Simulation summary

initially clean Mo(110) with 1.2 H atoms added per nm², recoil ejection of MoH from the surface, MoH kicked as a unit along the outward surface normal, shared ligands included, bound by 10 Mo-Mo and 2 H-Mo bonds, Mo 1.11 Å below the topmost atom, 0.84 nm² supercell, T = 0 K, one 7.852 eV recoil trajectory / r2SCAN molecular dynamics / potential energy change ΔV at 13.99 fs along the trajectory 0.93 eV / potential energy change ΔV at 27.19 fs along the trajectory 2.05 eV / potential energy change ΔV at 44.79 fs along the trajectory 3.32 eV / potential energy change ΔV at 62.39 fs along the trajectory 4.43 eV / potential energy change ΔV at 82.19 fs along the trajectory 5.41 eV / potential energy change ΔV at 108.59 fs along the trajectory 6.35 eV